Simulation summary

With r2SCAN meta-GGA, we obtain for CaPt2GaSi [P4/nmm] a mean atomic volume of 17.9 Å³/atom.
With GGA-PBEsol, we obtain for PdZr6Te2 [P-62m, #189] a mean atomic volume of 21.2 Å³/atom.
With GGA-PBEsol, we obtain for Ga11ScGe6O30 [P1, #1] (remark: doubtful: the cell isn't fully relaxed) a mean atomic volume of 11.2 Å³/atom.
Calculations on Cd2BeTe3 [Cmc21, #36] with PET-MAD-S 1.6 (machine-learned potential) yield a mean atomic volume of 30.2 Å³/atom.
With DFT-LDA, we obtain for AgKF6 [R-3m, #166] a mean atomic volume of 13.1 Å³/atom.
With GGA-PBEsol, we obtain for Co4TiZrSc2 [P4/mmm, #123] a mean atomic volume of 14.3 Å³/atom.
Calculations on LiPoO2Br [P21/m, #11] with PET-MAD-S 1.6 (machine-learned potential) yield a mean atomic volume of 18.7 Å³/atom.
Calculations on WMoS4 [Cm] with r²SCAN+D3(BJ) yield a mean atomic volume of 17.9 Å³/atom.
With PET-MAD-S 1.6 (machine-learned potential), we obtain for GaAlIn4F12 [C2/m, #12] a mean atomic volume of 14.1 Å³/atom.
Calculations on La8Ir3 [R-3] with MACE-MPA-0 (machine-learned potential) yield a mean atomic volume of 33.0 Å³/atom.
With PET-MAD-S 1.6 (machine-learned potential), we obtain for GaZn2AgTe4 [Pm, #6] a mean atomic volume of 30.0 Å³/atom.
Calculations on Co9WTa2 [P-3m1, #164] with PET-OMat-S (machine-learned potential) yield a mean atomic volume of 11.9 Å³/atom.